First-principles data

1. TiNbAl2 (R-3m, no. 166): GGA-PBE volume per atom 17.1 Å³ per atom
2. CaGe2 (P-3m1): DFT-LDA volume per atom 21.8 Å³ per atom